DFT results

HSE06 hybrid DFT run on rhombohedral CuErO₂ [R-3m] (remark: 4f levels left out) finished: theoretical energy band gap = 3.94 eV